First-principles data

Formula & Symmetry & System & Functional & Result & measured \\
\hline
AgAs2 & Pa-3 & - & PBE & density 6.730 g/cm³; mean distance to the nearest neighbour 2.517 Å; lattice constant a 6.336 Å; shortest distance from Ag to another atom 2.656 Å & - \\
cupric ferrite (CuFe2O4) & Fd-3m & - & PBEsol & density 6.083 g/cm³; mean distance to the nearest neighbour 1.914 Å; lattice constant a 8.054 Å; mean distance from the Fe site to its 6 nearest neighbours 1.910 Å & density 5.42 g/cm³ (cubic spinel, 298 K, X-ray density), a = 8.37 Å (cubic spinel) \\
CaO6SrTa2 & Imm2 & - & LDA & density 7.891 g/cm³; mean distance to the nearest neighbour 2.095 Å; lattice constant a 5.589 Å; lattice constant b 7.845 Å; lattice constant c 5.621 Å; mean distance from the Ta site to its 6 nearest neighbours 2.007 Å & - \\
zinc pyroarsenate (Zn2As2O7) & C2/m & - & PBEsol & density 4.981 g/cm³; mean distance to the nearest neighbour 1.768 Å; lattice constant a 6.466 Å; lattice constant b 8.589 Å; lattice constant c 4.824 Å; β of the conventional cell 102.2 ° & - \\
AsBaMg2P & P4mm & - & PBE & density 3.297 g/cm³; mean distance to the nearest neighbour 2.702 Å; lattice constant a 4.504 Å; lattice constant c 7.245 Å; mean distance from the Mg site to its 4 nearest neighbours 2.672 Å & - \\
cubic vanadium(IV) carbide & - & -1.6% biaxial strain in the (001) plane & PBEsol & density 6.094 g/cm³; mean distance to the nearest neighbour 2.031 Å; shortest distance from C to its first shell of neighbours 2.031 Å; longest distance from C to its first shell of neighbours 2.078 Å; strain normal to the (001) plane 0.670 % & unstrained VC (face-centred cubic, Fm-3m): density 5.77 g/cm³ \\
Ca2ZrSnO6 & Amm2 & - & PBE & density 4.298 g/cm³; mean distance to the nearest neighbour 2.072 Å; lattice constant a 3.898 Å; lattice constant b 7.809 Å; mean distance from the Zr site to its 5 nearest neighbours 2.037 Å & - \\
NaCl-type scandium monoarsenide & - & - & PBEsol & density 5.021 g/cm³; mean distance to the nearest neighbour 2.706 Å; lattice constant a 5.413 Å; mean distance from the As site to its 6 nearest neighbours 2.706 Å & a = 5.46 Å (NaCl type) \\
Al2As3Ga & I-4m2 & - & PBEsol & density 4.218 g/cm³; mean distance to the nearest neighbour 2.458 Å; lattice constant a 4.017 Å; lattice constant c 17.01 Å; mean distance from the As site to its 4 nearest neighbours 2.458 Å & - \\
Hf2ZrNbO8 & Cmmm & - & r2SCAN & density 7.466 g/cm³; mean distance to the nearest neighbour 2.058 Å; lattice constant a 6.812 Å; lattice constant b 6.875 Å; lattice constant c 6.355 Å; mean distance from the Nb site to its 6 nearest neighbours 2.054 Å & - \\
Sr3Zr2O7 & I4/mmm & - & PBE & density 5.049 g/cm³; mean distance to the nearest neighbour 2.214 Å; lattice constant a 4.168 Å; mean distance from the Zr site to its 6 nearest neighbours 2.090 Å & - \\
O4TaTi & I-4m2 & - & PBE & density 6.388 g/cm³; mean distance to the nearest neighbour 2.004 Å; lattice constant a 3.923 Å; lattice constant c 9.889 Å; mean distance from the Ta site to its 6 nearest neighbours 2.001 Å & - \\